When a freestanding 2.97 nm (101) film of tungsten disilicide (I4/mmm) (30 atomic layers, Si termination top and bottom, bulk-truncated d12(Si–W) = 0.99 Å, 300 K, I ∥ [010], site-projected within atomic spheres) is calculated with r2SCAN, the share of the ballistic conductance (layer 13 from the top, Si) is 0.3 %, the share of the ballistic conductance (layer 14 from the top, W) is 3.7 % and the share of the ballistic conductance (layer 15 from the top, Si) is 0.3 %.
When Au_Ti in pentatitanium trisilicide (P6₃/mcm) (most stable of the symmetry-inequivalent sites) is calculated with PBEsol on r²SCAN geometries (remark: not checked against measurements), the solution energy (against bulk Au and bulk Ti) is 1.22 eV.
We ran rev-vdW-DF2 on cyclic C(CH(CH₃)₂)CHCHC(CH₂)CHCH adsorbed on Ru(0001) and found that its shortest bond from adsorbate C to surface Ru is 2.14 Å and its longest C-C bond length within the adsorbate is 1.54 Å.
We ran PBEsol + a Boltzmann size-effect model on Ni₃Sn (P6₃/mmc) (grain-boundary-free, perfectly rough surfaces (p = 0), orientationally averaged) (remark: not checked against measurements; its bulk resistivity comes from a calculation that missed its lab check) and found that its square-wire resistivity at 295 K (5 nm wide) is 46.0 μΩ cm, its square-wire resistivity at 295 K (10 nm wide) is 29.5 μΩ cm, its square-wire resistivity at 295 K (20 nm wide) is 21.0 μΩ cm and its square-wire resistivity at 295 K (50 nm wide) is 16.0 μΩ cm.
We ran r²SCAN-D4//PBE0-D3(BJ) on the gas-phase reaction ZnH(OSiMe3) → Zn + SiMe3(OH) (remark: not checked against measurements) and found that its activation enthalpy at 298 K (one step) is 268.7 kJ/mol.
When the Cd_Ga-Hᵢ associate in wurtzite gallium nitride (P6₃mc) (charge 0, Cs symmetry, local vibrational mode: the highest of 4, mainly a stretch of N-H) is calculated with HSE06 at r²SCAN's lattice, the harmonic wavenumber is 3348 cm-1.
We ran PBE0-D3(BJ) on gaseous Al(OMe)3 and found that its Al-O distance (centre to ligand) is 1.678 Å, its intrinsic atomic orbital charge on the central Al is 1.50 e and its Bader charge on the central Al is 2.52 e.
When the reaction Hf* + 4 Cl* + 4 Hhfac(g) → Hf vacancy + Hf(hfac)4(g) + 4 HCl(g) at a top Hf atom (originally bonded to 4 O and 3 Cl) on Cl-terminated (1̄11) surface of monoclinic HfO₂ with 9.2 Cl atoms per nm² (cell area 1.31 nm²) is calculated with r²SCAN+rVV10 (remark: this method missed its lab check on which materials etch; includes the strain of a crowded layer; may include a rearrangement of the surface), the overall reaction energy per atom removed is 0.02 eV.
We ran rev-vdW-DF2 on the reaction step from Al(CH₃)₃* and MoOCl₄* to Al(CH₃)₃Cl* and MoOCl₃* on the Mo(110) facet (remark: this method puts whole depositions too far uphill; a pose with a barely broken bond is lower) and found that its reaction energy (each species adsorbed separately) is 0.14 eV.
We ran r²SCAN+rVV10 on a theta-Al₂O₃ (100) slab model (space group C2/m, 6 cation layers, no substrate) (Miller indices referred to a 11.8 × 2.9 × 5.6 Å cell, 2×1 surface cell, 2 H₂O adsorbed per 33 Å² cell on each surface) (remark: not checked against measurements; sensitive to the arrangement of H; the k-mesh can miss a band edge) and found that its ionisation energy (mean of both faces) is 6.07 eV, its electron affinity (mean of both faces) is 1.19 eV and its computed band gap (counting any surface states) is 4.9 eV.
We ran LC-ωPBE-D3(BJ)/SMD//B3LYP-D4 on Sn-O bond breaking by acid hydrolysis (H₃O⁺, aqueous) in the Sn(OH)₂F-OSn(OH)₃ cluster model of SnO₂ (3 additional explicit water molecules, 1 M etchant, hydrolysis) (remark: this method missed its lab check; includes the metal's uptake of water; the metal may hold too few waters; forms with a further bridge, which can be much lower, were left out) and found that its Gibbs energy of the reactant complex relative to the separated reactants (25 °C) is -86.8 kJ/mol, its Gibbs energy of the transition state relative to the separated reactants (Sn-O breaks, 25 °C) is -42.7 kJ/mol and its Gibbs energy of the product complex relative to the separated reactants (25 °C) is -75.9 kJ/mol.
We ran rev-vdW-DF2 on CF3CO adsorbed on Rh(111) precovered with 4.0 I per nm² (1.01 nm² cell) (remark: this method missed its lab check on clean surfaces) and found that its formation energy (against H2O(g), CH4(g), HF(g) and H2(g)) is 3.78 eV and its change in adsorption energy from the clean surface (positive if weaker) is 0.16 eV.